- V3MoO6 (R3): DFT-r2SCAN (remark: doubtful) a-axis length 4.965 Å, lattice constant c 14.35 Å, mass density 5.607 g cm⁻³, mean nearest-neighbour (NN) spacing 1.970 Å
- Au4Cd2Sn3BiSb2 (I-42m): DFT-r2SCAN (remark: without LO-TO splitting) top zone-centre optical mode 138 cm^-1
- MnHfO3 (R-3): mBEEF CBM effective mass 2.17 m0
- SnSiS2Te2 (P2_1): r2SCAN+D3(BJ) volume 32 Å^3/atom
- Rb2KTeH (P4/mmm): r2SCAN+D3(BJ)-ATM volume 33 Å^3/atom
- scheelite-type AgTcO4: DFT (LDA) computed E_gap 1.0 eV
- Mn4Pt4BiSb3 (P-43m): TM DOS near E_F (about ±0.4 eV) 0.297 states/eV per atom, spin polarization ratio near the Fermi energy 57.42 %, maximum local spin moment 3.917 Bohr magnetons
- Hg2V2O7 (C2/m): DFT-PBEsol (remark: doubtful: two programs disagree under PBEsol) computed E_g (direct) 1.980 eV
- TiVCo2Bi2 (P-4m2): PET-OMat-S (machine-learned potential) compression modulus 122 GPa
- Mg3HgSe4 (P-43m): PET-OMAD-S (machine-learned potential) compression modulus 47 GPa
- TiPtPd2 (Cmcm), constrained to the TiPtNi2 lattice: DFT-r2SCAN mean nearest-neighbour (NN) spacing 2.591 Å, average Pd-site bond length (12 nearest neighbors) 2.617 Å
- BaTiF6 (Fm-3m): DFT-PBEsol lowest zone-center optical phonon frequency (negative if imaginary) 10.80 cm^-1, mean high-frequency relative permittivity 2.070, isotropically averaged refractive index n(λ → ∞) 1.439, birefringence Δn (n_e − n_o) 0.000
- CaPd2Pt2Ag (Imm2): SevenNet-0 (machine-learned potential) lowest zone-center optical phonon frequency (negative if imaginary) 36.97 cm^-1
- NiSe (R-3m): BEEF-vdW (remark: without LO-TO splitting) top zone-centre optical mode 255 cm^-1
- PdAgC2 (P6_3/mmc): MACE-MPA-0 (machine-learned potential) (remark: doubtful: it relaxed to a cell whose proportions differ from the given one's by over 8%; without LO-TO splitting) top zone-centre optical mode 522 cm^-1
- SnPbZn2SeTe3 (Pm): DFT (LDA) computed E_g (direct) 0.275 eV